Calculated properties

Ga3Al3As5P (P3m1)
functional: PET-OMat-S (machine-learned potential)
heat of formation: -0.42 eV per atom